Computed values

| Crystal | Symmetry | Functional | Remark | Result |
|---|---|---|---|---|
| AsSeBr | P21/m | TASK | - | hole effective mass (harmonic mean over directions) 1.150 mₑ |
| monoclinic SnHf2S4Se2 | Cm, No. 8 | N12 | - | hole effective mass (harmonic mean over directions) 0.502 mₑ |
| monoclinic Ga3AlGeO8 | Cm, No. 8 | DFT (r2SCAN) | - | hole effective mass (harmonic mean over directions) 3.186 mₑ; ω_max(Γ) of the simulation cell 832.2 cm⁻¹; mixing energy relative to Ga4GeO8 and Al4GeO8 in the C2/m structure -0.987 meV/atom |
| rhombohedral TlYSe3 | R3m, No. 160 | HLE16 | - | hole effective mass (harmonic mean over directions) 0.640 mₑ |
| orthorhombic SnGeSi2O8 | Cmmm, No. 65 | DFT (r2SCAN) | - | hole effective mass (harmonic mean over directions) 1.354 mₑ |
| trigonal ZrHf2Ba3O9 | P-3m1, No. 164 | DFT (r2SCAN) | doubtful | hole effective mass (harmonic mean over directions) 1.281 mₑ |
| cubic Mg3Te2Cl2 | I213, No. 199 | DFT (r2SCAN) | - | hole effective mass (harmonic mean over directions) 0.757 mₑ |
| rhombohedral Pb2SeBr2 | R-3m, No. 166 | DFT (LDA) | - | hole effective mass (harmonic mean over directions) 0.392 mₑ; GH 12.84 GPa; Hill-averaged Young's modulus 33.17 GPa; elastic stiffness coefficient c11 53.20 GPa; elastic stiffness coefficient c12 17.72 GPa |